First-principles data

diamond cubic Si [Fd-3m], Ge on Si's site next to a vacancy of Si, charge -1, spin 3/2, about C3v symmetry, nucleus: Si with 4 Si at 2.36 to 2.37 Å, 2.37 Å from the atom with the most spin, mean of 3 alike / PBEsol on HSE06 geometries (remark: the ground state is unsure) / net spin on the atom (in its Voronoi cell): 0.045 electrons